Simulation summary

V6Cr3MoAl2 (I4mm) by DFT-HSE06 -> DOS within ~0.4 eV of E_F 0.491 states/eV per atom, energy relative to the composition-weighted average of V3Cr2Al and V3Mo2Al in their P4/mmm forms 19.99 meV/atom
Ag12Zn3Al (P4/mmm), neutral V_Ag center (site 5 of 5), 32-atom cell by DFT-r2SCAN -> DOS within ~0.4 eV of E_F 0.285 states/eV per atom
CsC2N5 (C2/c), (001) surface plane, 6.0 Å film by SevenNet-0+D3(BJ) (machine-learned potential) -> surface energy 0.12 J m-2
ZrTi2Re8Al (P3m1) by MACE-MPA-0 (machine-learned potential) -> elastic Debye temperature θ_D 312.8 K
MgInVCl6 (P312), (11-20) surface plane, 6.3 Å film by optB88-vdW -> magnetic moment per atom 0.22 μB/atom
ordered Cd0.4Hg0.4Zn0.2S (I-4m2), (100) surface plane, 4.0 Å film by SevenNet-l3i5+D3(BJ) (machine-learned potential) -> surface energy 0.41 J m-2
TiAu3Zn3 (R-3) by MACE-MPA-0 (machine-learned potential) -> V/N 17.4 Å³ per atom
CdVO3 (Pnma) by DFT-r2SCAN -> largest atomic spin magnetic moment 0.785 μ_B